Simulation summary

diffusion of the interstitial Al along the Σ13 (510)[001] symmetric tilt grain boundary in rock-salt TiN; DFT-PBEsol (remark: not checked against measurements); energy barrier to migration along [001]: 0.56 eV
cubic Ni$_{3}$Si (space group Pm$\bar{3}$m), Ga diffusion via vacancies, Ni-site substitutional–vacancy pair, vacancy also on the Ni site; RPBE on r²SCAN geometries (remark: not checked against measurements; an upper bound; activation energies built on it missed their lab check); activation energy for migration in three dimensions: 0.89 eV; maximum saddle-point energy of the dopant-moving jumps, with the lowest dopant–vacancy pair as zero: 0.60 eV
diffusion of the pair of substitutional B and a vacancy on Si sites in bulk tetragonal WSi2; RPBE (remark: the same calculation in r2SCAN missed its lab check); migration barrier E$_{m}$: 0.64 eV
orthorhombic MoN (space group Pnma), Ga diffusing interstitially, b < c < a; optB86b-vdW on r²SCAN geometries (remark: not checked against measurements; the perfect host can distort, which makes this less sure); activation energy for migration in the [010] direction: 2.19 eV; in-plane migration barrier, (100) plane: 2.22 eV; activation energy for migration in three dimensions: 3.43 eV; highest saddle-point energy along the Ga diffusion path relative to bulk Ga: 9.42 eV; true interstitial energy above the ground-state configuration on a host lattice site: 1.31 eV; diffusion barrier between interstitial sites, excluding paths that rest on a host atom's site: 2.11 eV
diffusion of the interstitial O along the coincidence interface of C54 TiSi2(001) with N-terminated TiN(111), matched at 7:19 surface cells, rotated by 4.2°, TiN strained by -3.1% and -3.6%, with a the shortest axis and c the longest; DFT-r2SCAN (remark: this method missed its lab check; an idealized interface; some host atoms leave their sites in the lowest form); energy barrier to migration along [110]: 1.54 eV; migration barrier in the plane, perpendicular to [110]: 1.54 eV; migration barrier along the easiest direction, referenced to bulk: 1.07 eV; migration barrier in the easiest direction minus the bulk's, plus the segregation energy: -1.54 eV
PtAl2 (space group Fm-3m), Si migration by the vacancy mechanism, on Al's site, paired with a vacancy of Al; DFT-r2SCAN (remark: not checked against measurements; activation energies built on it missed their lab check); activation energy for migration in three dimensions: 1.52 eV; maximum saddle-point energy of the dopant-moving jumps, with the lowest dopant–vacancy pair as zero: 1.52 eV
migration of the complex of substitutional W and a vacancy on Rh sites along the Σ3 (111) symmetric tilt grain boundary about [1$\bar{1}$0] in CsCl-structured RhAl; DFT-r2SCAN (remark: not checked against measurements; a path might leave an antisite behind); energy barrier to migration along [1$\bar{1}$0]: 2.76 eV; energy barrier to migration along [11$\bar{2}$]: 2.76 eV; migration barrier along the easiest direction, referenced to bulk: -1.04 eV; migration barrier in the easiest direction minus the bulk's, plus the segregation energy: -1.91 eV
hexagonal MoC (space group P$\bar{6}$m2), Sn diffusion via vacancies, Mo-site substitutional–vacancy pair, vacancy also on the Mo site; RPBE on r²SCAN geometries (remark: not checked against measurements; activation energies built on it missed their lab check); in-plane migration barrier, (001) plane: 3.61 eV; upper-bound activation energy for migration in three dimensions: 3.67 eV; maximum saddle-point energy of the dopant-moving jumps, with the lowest dopant–vacancy pair as zero: 1.60 eV
cubic GaP, In diffusing interstitially, path: the lowest for long-range travel, charge +1; DFT-r2SCAN (remark: not checked against measurements); diffusion barrier: 1.20 eV
tetragonal AlTiN$_{2}$ (space group I4$_{1}$/amd), Nb diffusing interstitially, alloy with an ordered atomic arrangement; RPBE on r²SCAN geometries (remark: not checked against measurements; a lower path may be missing); activation energy for migration in three dimensions: 2.98 eV; highest saddle-point energy along the Nb diffusion path relative to bulk Nb: 11.06 eV
Ni adatom on Ni/Si-terminated δ-Ni2Si(101), ideal surface with the energetically preferred termination; DFT-PBEsol (remark: the same calculation in r2SCAN missed its lab check on pure metals' adatoms; a lower path may exist; uses lower magnetic states in which it wasn't relaxed); diffusion barrier E$_{m}$ perpendicular to [010]: 1.51 eV; diffusion activation energy Q = E$_{f}$ + E$_{m}$ across [010], stoichiometric crystal at 300 °C: 2.16 eV
ZrC (space group Fm-3m), Rh migration by the interstitial mechanism; RPBE on r²SCAN geometries (remark: not checked against measurements); activation energy for migration in three dimensions: 1.46 eV; highest saddle-point energy along the Rh diffusion path relative to bulk Rh: 7.54 eV; true interstitial energy above the ground-state configuration on a host lattice site: 0.94 eV; diffusion barrier between interstitial sites, excluding paths that rest on a host atom's site: 0.52 eV
alpha-quartz GeO2 (space group P3121), Sn migration by the interstitial mechanism, path: the lowest for long-range travel along one line, charge +2; DFT-PBEsol (remark: not checked against measurements); diffusion barrier: 0.24 eV; migration volume (positive if pressure raises the barrier): -0.8 Å^3; strain derivative of the migration barrier for biaxial strain in the (001) plane (tensile positive): -1 meV/%; smallest signed change in migration barrier per unit tensile strain over all orientations, uniaxial stress along [100]: -72 meV/%; upper limit over orientations of the slope of hopping barrier versus tensile strain, uniaxial loading along [100]: 41 meV/%
diffusion of the pair of substitutional Ti and a vacancy on Ni sites along the Σ5 (210)[001] symmetric tilt grain boundary in CsCl-type NiAl; DFT-r2SCAN (remark: not checked against measurements; the defect's lowest form includes an antisite, and might come apart; a path might leave an antisite behind; a lower path may exist); energy barrier to migration along [001]: 2.28 eV; energy barrier to migration along [1$\bar{2}$0]: 3.10 eV; migration barrier along the easiest direction, referenced to bulk: -0.59 eV; migration barrier in the easiest direction minus the bulk's, plus the segregation energy: -2.05 eV
cubic AlOs (space group Pm$\bar{3}$m), W diffusion via vacancies, begun from W on an Os site and an Os vacancy, lowest pair configuration with W relocated to an Al site; PBEsol on r²SCAN geometries (remark: not checked against measurements; an upper bound; activation energies built on it missed their lab check); activation energy for migration in three dimensions: 3.54 eV; maximum saddle-point energy of the dopant-moving jumps, with the lowest dopant–vacancy pair as zero: 2.42 eV
cubic AlIr (space group Pm$\bar{3}$m), Nb diffusion via vacancies, Ir-site substitutional–vacancy pair, vacancy also on the Ir site; RPBE on r²SCAN geometries (remark: not checked against measurements; an upper bound; activation energies built on it missed their lab check); activation energy for migration in three dimensions: 4.40 eV; maximum saddle-point energy of the dopant-moving jumps, with the lowest dopant–vacancy pair as zero: 3.02 eV
AuAl2 (space group Fm-3m), Ru migration by the vacancy mechanism, on Al's site, paired with a vacancy of Al; DFT-r2SCAN (remark: not checked against measurements; an upper bound; activation energies built on it missed their lab check); activation energy for migration in three dimensions: 2.55 eV; maximum saddle-point energy of the dopant-moving jumps, with the lowest dopant–vacancy pair as zero: 2.10 eV
tetragonal Mo$_{2}$N (space group I4$_{1}$/amd), Na diffusing interstitially; RPBE on r²SCAN geometries (remark: not checked against measurements; the host's order may not be its lowest; the perfect host can distort, which makes this less sure); activation energy for migration in three dimensions: 0.76 eV; highest saddle-point energy along the Na diffusion path relative to bulk Na: 6.96 eV
diffusion of the interstitial N along the coincidence interface of NiAl(110) with two sheets of graphene, 9:20 coincidence cell, 30° rotation, graphene strained 0.8% and -1.2%; r²SCAN+rVV10 (remark: the same calculation in r2SCAN missed its lab check; an idealized interface); energy barrier to migration along [001]: 1.48 eV; energy barrier to migration along [1$\bar{1}$0]: 1.47 eV; migration barrier along the easiest direction, referenced to bulk: 0.92 eV; migration barrier in the easiest direction minus the bulk's, plus the segregation energy: -0.91 eV
cubic Al (space group Fm$\bar{3}$m), W diffusion via vacancies, Al-site substitutional–vacancy pair, vacancy also on the Al site; PBEsol on r²SCAN geometries (remark: not checked against measurements); activation energy for migration in three dimensions: 2.49 eV; maximum saddle-point energy of the dopant-moving jumps, with the lowest dopant–vacancy pair as zero: 2.49 eV; solute–vacancy binding energy (positive = attractive): 0.04 eV
diffusion of the interstitial H along the coincidence interface of NiAl(110) with Si-terminated 3C-SiC(111), coincidence-site match of 10:14 surface cells, θ = 10.9°, SiC strain 1.4%, -0.6%; RPBE (remark: the same calculation in r2SCAN missed its lab check; an idealized interface); energy barrier to migration along [001]: 0.59 eV; energy barrier to migration along [1$\bar{1}$0]: 0.64 eV; migration barrier along the easiest direction, referenced to bulk: 0.09 eV; migration barrier in the easiest direction minus the bulk's, plus the segregation energy: -0.48 eV
zincite (ZnO), Be–vacancy pair moving on the Zn sublattice, path: the lowest for long-range travel, charge -2; DFT-PBEsol (remark: not checked against measurements); diffusion barrier: 1.67 eV
orthorhombic Mo$_{2}$C (space group Pbcn), Pt diffusing interstitially, cell edges ordered a < c < b; PBEsol on r²SCAN geometries (remark: not checked against measurements; a lower, disordered structure isn't counted); activation energy for migration in the [001] direction: 0.87 eV; activation energy for migration in three dimensions: 1.85 eV; highest saddle-point energy along the Pt diffusion path relative to bulk Pt: 6.44 eV
zircon-type ZrSiO$_{4}$, Ru diffusing interstitially, path: the lowest for long-range travel, charge +1; DFT-HSE06 (remark: a change of spin could lower the barrier; not checked against measurements); diffusion barrier: 1.36 eV